Calculated properties

rhombohedral NaAuC2N2 in No. 148 was studied in r²SCAN+rVV10, where its V/N equals 17 Å3/atom.
Within HSE06@PBE, monoclinic ZrSi2O6 in No. 5 (-1% uniaxial strain along [100]) is found to have a theoretical bandgap of 6.9 eV.
Within r2SCAN, NaAgBr2 in P4/mmm is found to have a theoretical bandgap of 1.5 eV.
Within PET-OMat-S (machine-learned potential), tetragonal Li3Co4O4F3 in No. 139 (+1% biaxial strain in the (001) plane) is found to have a V/N of 10 Å3/atom.
Ta2Nb5VN8 in P3m1 was studied in r2SCAN, where its formation energy per atom equals -0.9 eV/atom.
Within r2SCAN, orthorhombic Hf2WVO8 in No. 65 is found to have a total magnetic moment per atom of 0.2 μ_B/atom.
Within PET-OMat-S (machine-learned potential), tetragonal MoRuN in No. 119 (at 12 GPa) is found to have a V/N of 11 Å3/atom.
Cd2HfGeO6 in R3 was studied in PET-MAD-S 1.6 (machine-learned potential) (remark: without LO-TO splitting), where its highest optical phonon frequency at Γ equals 679 cm⁻¹.
Within PBE, monoclinic Pd3PtGe2Si2 in No. 6 (+0.5% uniaxial strain along [100]) is found to have an average DOS within approximately ±0.2 eV of the Fermi level of 0.277 states/eV per atom.
Within WC, tetragonal TaMoCo6 in No. 123 is found to have an average DOS within approximately ±0.2 eV of the Fermi level of 0.964 states/eV per atom.
Within LDA, rhombohedral V2Te3 in No. 148 (+2% biaxial strain in the (0001) plane, other dimensions held) is found to have a total magnetic moment per atom of 0.8 μ_B/atom.
A 2D slab of bismuth sulfobromide (+0.75% biaxial strain in its plane) was studied in PET-OMat-S (machine-learned potential), where its wavenumber of the lowest-lying optical phonon at the Brillouin zone centre (negative if imaginary) equals -32.37 cm⁻¹.
Within LAK, monoclinic In2GaBN4 in No. 6 is found to have a hole effective mass (harmonic mean over directions) of 0.319 m_0.
Within revPBE, brannerite-type cadmium metavanadate in No. 12 is found to have a hole effective mass (harmonic mean over directions) of 1.125 m_0.
Within LDA, a 2D slab of TaSnS4 (-1.2% biaxial strain in its plane) is found to have a vacuum work function of 5.6 eV.
rhombohedral rubidium hexafluorobromate in No. 148 was studied in SevenNet-l3i5 (machine-learned potential), where its wavenumber of the lowest-lying optical phonon at the Brillouin zone centre (negative if imaginary) equals 21.67 cm⁻¹.
Cu2FeSnS4 in I-42m (+4.5% uniaxial strain along [110]) was studied in LDA, where its average DOS within approximately ±0.2 eV of the Fermi level equals 0.452 states/eV per atom, its spin polarisation near the Fermi level equals -31.89 %, its highest spin magnetic moment among all atomic sites equals 2.792 μ_B, its strain energy Es equals 7.855 meV per atom and its uniaxial normal stress (compression negative) equals 2.983 GPa.
Within PBEsol, trigonal GaAlNP in No. 156 (-2% biaxial strain in the (10-10) plane) is found to have a strain energy Es of 8.299 meV per atom and a half-trace of the in-plane stress tensor (compression negative) of -4.414 GPa.
Within PBEsol, rhombohedral W3Nb3Co7 in No. 160 is found to have a formation energy per atom of -0.2 eV/atom.
4H-zinc sulfide was studied in PBE+D3(BJ) (remark: doubtful: it includes the strain energy of another functional's geometry), where its formation energy per atom equals -0.9 eV/atom. Experiment gives ZnS (phase not stated) a formation enthalpy of -205.98 kJ/mol, or -1.0674 eV/atom (298.15 K).
Within MACE-MPA-0 (machine-learned potential), monoclinic InGa3O6 in No. 8 is found to have a V/N of 12 Å3/atom.
monoclinic niobium pentoxide in No. 10 was studied in PBE, where its formation energy per atom equals -2.7 eV/atom. As measured, it has a formation enthalpy of -454 kcal/mol (high-temperature form, 298 K).
orthorhombic PZT 50/50 in No. 38 was studied in PBE (remark: doubtful), where its CBM effective mass equals 0.93 m_0.
Ta2NbN3 in Imm2 (+2.4% biaxial strain in the (001) plane, other dimensions held) was studied in PBEsol, where its average DOS within approximately ±0.4 eV of the Fermi level equals 0.134 states/eV per atom, its strain energy Es equals 29.01 meV per atom and its half-trace of the in-plane stress tensor (compression negative) equals 16.54 GPa.
Within PBE+rVV10L, a 2D slab of bismuth telluroiodide (+2% biaxial strain in its plane) is found to have a theoretical bandgap of 1.4 eV.
Within SevenNet-l3i5 (machine-learned potential), rhombohedral Mg4ZnO5 in No. 166 is found to have a V/N of 10 Å3/atom.
rhombohedral La2TiBiO6 in No. 146 (at 4 GPa) was studied in PBEsol, where its total magnetic moment per atom equals 0.1 μ_B/atom.
Within PBE, cubic Cu3Bi in No. 225 (remark: doubtful: the cell is unstable against strain in DFT) is found to have a single-crystal elastic constant C11 of 72.36 GPa, a single-crystal elastic constant C12 of 94.00 GPa and a single-crystal elastic constant C44 of -44.50 GPa.
Within SCAN, orthorhombic Ba2Ru2N3F3 in No. 42 is found to have an average DOS within approximately ±0.2 eV of the Fermi level of 0.166 states/eV per atom.
cubic tungsten triselenide in No. 221 was studied in revTPSS (remark: doubtful), where its average Fermi velocity equals 5.446 10⁵ m/s.
Within r2SCAN, MgAl2CGe in P3m1 (at 4.5 GPa) is found to have a V/N of 15 Å3/atom.
PbCdO2 in C2/m was studied in rev-vdW-DF2, where its average distance from the Pb site to its 4 nearest neighbors equals 2.448 Å.